First-principles data

With DFT-HSE06, we obtain for orthorhombic AlHg2KS4 (I222) a theoretical minimum direct band gap of 2.84 eV, a theoretical energy gap including spin-orbit interaction of 2.46 eV and a theoretical lowest direct bandgap including spin-orbit interaction of 2.85 eV.
Calculations on orthorhombic Nb2AsS10 (P2_12_12) with DFT-HSE06 yield a theoretical minimum direct band gap of 1.89 eV and a theoretical energy gap including spin-orbit interaction of 1.81 eV.
Calculations on monoclinic Ru8Zn2Bi6O27 (C2) with DFT-HSE06 yield a theoretical minimum direct band gap of 1.10 eV.
With DFT-HSE06, we obtain for tetragonal Rb3GeF7 (P4/mbm) a theoretical minimum direct band gap of 7.00 eV and a theoretical energy gap including spin-orbit interaction of 6.99 eV.
Calculations on monoclinic CoTi2O10P2 (P2_1/c) with DFT-HSE06 yield a theoretical minimum direct band gap of 4.05 eV.
With DFT-HSE06, we obtain for monoclinic KMnCmWO6 (P2_1) a theoretical minimum direct band gap of 3.39 eV and a theoretical energy gap including spin-orbit interaction of 3.02 eV.
With DFT-HSE06, we obtain for TiTe3O8 (Ia-3) a theoretical minimum direct band gap of 4.13 eV, a theoretical energy gap including spin-orbit interaction of 4.06 eV and a theoretical lowest direct bandgap including spin-orbit interaction of 4.06 eV.
Calculations on monoclinic Y3LiSi2O8F2 (C2/c) with DFT-r2SCAN yield a theoretical minimum direct band gap of 6.14 eV.
With DFT-HSE06, we obtain for triclinic PbCs2O2 (P-1) a theoretical minimum direct band gap of 2.70 eV, a theoretical energy gap including spin-orbit interaction of 2.69 eV and a theoretical lowest direct bandgap including spin-orbit interaction of 2.69 eV.
With DFT-HSE06, we obtain for monoclinic CeBa2Cs3O6 (C2/m) a theoretical minimum direct band gap of 0.36 eV.
With DFT-r2SCAN, we obtain for Al5Er3O12 garnet (remark: 4f levels left out) a theoretical minimum direct band gap of 5.33 eV.
Calculations on BaZrSe3 (C2221) with DFT-HSE06 yield a theoretical minimum direct band gap of 0.13 eV, a theoretical energy gap including spin-orbit interaction of 0.17 eV and a theoretical lowest direct bandgap including spin-orbit interaction of 0.17 eV.
With DFT-HSE06, we obtain for monoclinic NaBiSe2O8 (C2/m) a theoretical minimum direct band gap of 4.93 eV, a theoretical energy gap including spin-orbit interaction of 4.03 eV and a theoretical lowest direct bandgap including spin-orbit interaction of 4.34 eV.
With DFT-HSE06, we obtain for orthorhombic TaMnCs2S4 (Fddd) a theoretical minimum direct band gap of 0.92 eV.
With r²SCAN+U, we obtain for trigonal NpSc2Ba3O9 (P-3m1) a theoretical minimum direct band gap of 2.67 eV and a theoretical energy gap including spin-orbit interaction of 2.38 eV.
With DFT-r2SCAN, we obtain for tetragonal SrCs2P4O12 (I-4) a theoretical minimum direct band gap of 6.48 eV.